DFT results

PBEsol run on alpha-cristobalite SiO2 (101) surface carrying 4.9 × 10¹⁴ single silanols/cm², band of the Hf-O stretch of OH bonded to Hf and In (one mode per cell) at the reacting site after the step Hf-O-H* + InMe3 → Hf-O-InMe2* + CH4 (earlier: HfCl4 binds at O-H and loses Cl as HCl, then H2O replaces the grafted group's Cl with OH, releasing HCl (three times)), 1.6 nm² supercell (remark: not checked against measurements; noisy force constants; the product may have lower forms; rough, from few k-points) finished: absolute IR intensity A per cell (E ∥ surface, both directions summed) = 76 km/mol
r2SCAN+rVV10 run on Si(100)-(2×1) surface made up of H–Si–Si–NH2 dimers with all NH2 groups on one side of the row, band of the N-C stretch of CH3 bonded to N (mixed with the C-C stretch of CH3 bonded to C; N-C stretch of CH2 bonded to C and N; 2 modes per cell) at the reacting site after the step N-H* + Hf(NEtMe)4 → N-Hf(NEtMe)3* + HNEtMe, 1.2 nm² supercell (remark: not checked against measurements; the product may have lower forms) finished: IR intensity per cell from the dynamic dipole normal to the surface = 12 km/mol
rev-vdW-DF2 run on β-Si3N4(0001) with 6.0 NH2 and 6.0 NH per nm², band of the Si-N stretch of NH2 bonded to Ru and Si (one mode per cell) at the reacting site after the step Ru(chd)(CO)3 → Ru(chd)(CO)2* + CO (chd = 1,3-cyclohexadiene), 1.5 nm² cell (remark: not checked against measurements; the product may have lower forms) finished: IR intensity per cell from the dynamic dipole normal to the surface = 42 km/mol